Simulation summary

Calculations on Ta₂IrAl₃ (space group P6₃/mmc, #194) (external pressure of 8 GPa) with DFT-r2SCAN yield a volume strain εV of -3.601 %. With DFT-HSE06, we obtain for Mg2Hg3ZnS6 (space group P3m1) (at 1 GPa) a volume strain εV of -1.587 %. Calculations on Si3C2Sn (space group P3m1) (at 8 GPa) with DFT-r2SCAN yield a volume strain εV of -5.428 %. Calculations on CaRhCoP₂ (space group I4̄m2, #119) (external pressure of 4 GPa) with DFT-r2SCAN yield a volume strain εV of -3.028 %. Calculations on Ti₃S₄SeTe (space group P3m1, #156) (external pressure of 2 GPa) with r2SCAN+D3(BJ) yield a volume strain εV of -4.530 %. Calculations on PtNi₃Si₂ (space group P6̄m2, #187) (external pressure of 3 GPa) with DFT-r2SCAN yield a volume strain εV of -1.337 %. Calculations on CS₁₄ (space group R3̄m, #166) (external pressure of 3 GPa) with r2SCAN+D3(BJ) yield a volume strain εV of -14.69 %. With DFT-r2SCAN, we obtain for WMoO6 (space group P4/mmm) (at 5 GPa) a volume strain εV of -1.956 %. With DFT-r2SCAN, we obtain for Hf₂V₃Co (space group R3̄m, #166) (external pressure of 5 GPa) a volume strain εV of -2.667 %. Calculations on Pt₂Ni₃Pb₄ (space group P3m1, #156) (external pressure of 3 GPa) with DFT-r2SCAN yield a volume strain εV of -2.458 %. With DFT-r2SCAN, we obtain for VTaNbN₃ (space group P3m1, #156) (external pressure of 6 GPa) a volume strain εV of -1.769 %. With DFT-PBEsol, we obtain for FeCo₂Ni₉ (space group P4/mmm, #123) (external pressure of 4 GPa) a volume strain εV of -1.655 %. With HSE06+D3, we obtain for urea (CH₄N₂O) (space group P4̄2₁m, #113) (external pressure of 4 GPa) a volume strain εV of -13.46 %. Calculations on Sr₃In₂O₄Te₂ (space group R3̄m, #166) (external pressure of 3 GPa) with rVV10 yield a volume strain εV of -5.242 %. Calculations on NaCrSe₂ (space group P3̄m1, #164) (external pressure of 3 GPa) with DFT-PBEsol yield a volume strain εV of -4.934 %. Calculations on C₃H₆N₈O₆ (space group P1̄, #2) (external pressure of 1 GPa) with r2SCAN+D3(BJ) yield a volume strain εV of -5.071 %.